DFT results

HISS predicts that H interstitial in amorphous In-Hf-Zn-O (In:Hf:Zn = 3:1:2) (mean of the values at the individual sites) (remark: a learned potential made the glass; not checked against measurements; some of its traps are shallow in r2SCAN, and may ionise in a larger cell) has an energy of a hydroxyl with two nearby trapped electrons relative to the hydride in charge state -1 of -0.20 eV.